[r²SCAN] Y4NiRh3 (Pmmm) (remark: metallic, and in good metals electrons carry most of the heat): bulk modulus divided by modulus of rigidity = 3.02, longitudinal wave velocity = 4.54 km s⁻¹, sound velocity v_T (shear mode) = 2.18 km s⁻¹, Debye-averaged speed of sound = 2.45 km s⁻¹, Debye temperature T_D = 269 K, κ_L,min = 0.68 W/mK
[r2SCAN+rVV10] C24H21F2NO3 (P1): bulk modulus divided by modulus of rigidity = 2.14, longitudinal wave velocity = 3.92 km s⁻¹, sound velocity v_T (shear mode) = 2.10 km s⁻¹, Debye-averaged speed of sound = 2.35 km s⁻¹, Debye temperature T_D = 335 K, κ_L,min = 1.0 W/mK
[r²SCAN] FeCo8 (I4/mmm) (remark: metallic, and in good metals electrons carry most of the heat): bulk modulus divided by modulus of rigidity = 2.53, longitudinal wave velocity = 5.94 km s⁻¹, sound velocity v_T (shear mode) = 3.02 km s⁻¹, Debye-averaged speed of sound = 3.39 km s⁻¹, Debye temperature T_D = 454 K, κ_L,min = 1.4 W/mK
[r²SCAN] NiRhPd2 (Cm) (remark: metallic, and in good metals electrons carry most of the heat): bulk modulus divided by modulus of rigidity = 2.44, longitudinal wave velocity = 5.22 km s⁻¹, sound velocity v_T (shear mode) = 2.69 km s⁻¹, Debye-averaged speed of sound = 3.01 km s⁻¹, Debye temperature T_D = 374 K, κ_L,min = 1.0 W/mK